crystal  symmetry  system  functional  work function φ [eV]
(010)-oriented cerium monosilicide surface  Pnma, no. 62  film thickness 3.8 Å  PBEsol  2.83
Ag2TcBr6  R-3  sheet, 2 layers  optB88-vdW  5.88
Hf2Te3  P21/m  (100) surface, 13.9 Å film  r2SCAN+SOC  4.28
(101)-oriented Cu2Se4Si surface  I-42m, no. 121  film thickness 14.2 Å  PBEsol  5.43
(001)-oriented Ag2Au5 surface  C2/c, no. 15  film thickness 11.2 Å  r2SCAN+SOC  4.74
ScRu2Bi  Fm-3m  (110) surface, 6.8 Å film  r2SCAN  3.98
Ba3Sn2  P43212  (100) surface, 6.5 Å film  vdW-DF3-opt1  2.54
(11-20)-oriented β-diniobium carbide surface  -  film thickness 5.4 Å  GAM  3.43